crystal; symmetry; system; functional; remark; result
cobalt monosilicide; P2_1/c; iridium substituting for cobalt, 1 of 16 replaced; r2SCAN+rVV10; doubtful: it includes the strain energy of another functional's geometry; substitutional energy -0.01 eV
SnGe3Si2N8; C2/m; neutral N vacancy (next to 1 Ge, 2 Si and 1 Sn), 28-atom cell, from the pure elements; DFT-r2SCAN; -; E_form 2.51 eV
HfPtGe; Pnma; -; HISS+SOC; -; cell volume per atom 16.6 A^3/atom
Sr-Pt-Ga compound SrPt4Ga2; P4_2/mnm; neutral boron interstitial defect, supercell size: 28 atoms; DFT-PBEsol; -; N(E) within ~0.4 eV of EF 0.349 states/eV per atom
Y8PtGe3Te4; R-3m; neutral germanium vacancy defect, supercell size: 32 atoms; r2SCAN+SOC; -; N(E) within ~0.4 eV of EF 0.461 states/eV per atom
(100) UCuPO surface; P4/nmm; 3.7 Å slab; DFT-PBEsol; -; total magnetic moment per atom 0.50 μB/atom
zirconium iridium silicide (ZrIrSi); Pnma; -; DFT-r2SCAN; -; ΔEf -1.20 eV per atom
Sc-Pd-Cu-Al compound Sc2PdCuAl4; Amm2; (110) surface plane, 8.8 Å slab; DFT-PBEsol; -; specific surface energy 2.01 J/m²
Ni6Co3Cu2Al; Immm; -; OFR2; -; total magnetic moment per atom 0.62 μB/atom
YRh2Zn3; P6/mmm; Li substituting for Zn, 1 in 18; DFT-r2SCAN; -; "length of lattice vector a 5.249 Å; cell length c 4.145 Å; mean dopant–neighbour distance over the 8 closest atoms 2.585 Å; relative variation of the volume per atom -0.177 %"
Na2ZrF6; P-31m; neutral Zr interstitial, 27-atom cell, from the pure elements; DFT (LDA); doubtful: it includes the strain energy of another functional's geometry; E_form 3.40 eV
niobium osmium antimonide (NbOsSb); F-43m; neutral interstitial osmium, supercell size: 24 atoms; DFT-HSE06; doubtful: the moment doesn't fit the electron count, so bands are partly filled on this k-mesh; "computed maximum gap around the Fermi energy 0.722 eV; computed energy gap between occupied and unoccupied states 0.000 eV; total spin moment per cell 1.25 Bohr magnetons; largest local spin magnetic moment μ_spin 0.216 Bohr magnetons"